DFT results

| Compound | Symmetry | Method | Directionally averaged hole effective mass (harmonic mean) [m₀] | Isotropic shear modulus μ (Hill approximation) [GPa] | Isotropic Young's modulus in the Voigt–Reuss–Hill (VRH) scheme [GPa] | c11 [GPa] | c12 [GPa] |
|---|---|---|---|---|---|---|---|
| InGaAl3As5 | R3m | DFT-PBEsol | 0.163 | 36.90 | 93.65 | 122.9 | 42.51 |